Simulation summary

Heusler Co2NbAl(331) by r2SCAN => vacuum work function 4.4 eV
MnFeCo2 [P4/mmm], (112) surface by r2SCAN => vacuum work function 4.1 eV
Th3Al2C2 [I4/mmm], (112) surface by r2SCAN => vacuum work function 2.9 eV
HfOsGe(10-11) [P-62m] by r2SCAN => vacuum work function 4.0 eV
Co3CdN(111) [Pm-3m] by r2SCAN => vacuum work function 4.9 eV
SrPdIn3 [I4mm], (110) surface by r2SCAN => vacuum work function 3.5 eV
Nb4CoSi(201) [P4/mcc], no spin by PBEsol => vacuum work function 4.1 eV
HfCuGa(10-12) [P6_3/mmc] by r2SCAN => vacuum work function 4.1 eV
Ir4CuGa3(100) [I4/mmm] by r2SCAN => vacuum work function 5.1 eV
Fe5GaAl4(105) [P4/mmm] by r2SCAN => vacuum work function 4.7 eV
LaRhHg(101) [Cmcm] by r2SCAN => vacuum work function 3.4 eV
LaNiAs2(102) [P4/nmm], no spin by r²SCAN+rVV10 => vacuum work function 3.8 eV
Cu3In(21-30) [P6_3/mmc] by r2SCAN => vacuum work function 4.3 eV
Y3Ni(010) [Pnma] by r2SCAN => vacuum work function 2.9 eV
GdZnIn(10-12) [P6_3/mmc] by r2SCAN => vacuum work function 3.7 eV
FeSb2 (iron diantimonide) [Pnnm], (010)-oriented surface by r2SCAN => vacuum work function 4.8 eV
CaPrNi2O6(010) [Pmn2_1] by r2SCAN => vacuum work function 6.3 eV
TiVW2(111) [Fm-3m] by r2SCAN => vacuum work function 3.9 eV
Mn2Pd3(131) [Cmcm] by r2SCAN => vacuum work function 4.4 eV
Hf2TcZn(210) [Fm-3m] by r2SCAN => vacuum work function 3.9 eV
Sc2Pt(112) [Pnma] by r2SCAN => vacuum work function 3.5 eV
Sr2AuPb2(10-1) [C2/m] by r2SCAN => vacuum work function 3.1 eV
Y3Au(010) [Pnma] by r2SCAN => vacuum work function 2.8 eV
RhCu8(301) [I4/mmm] by r2SCAN => vacuum work function 4.9 eV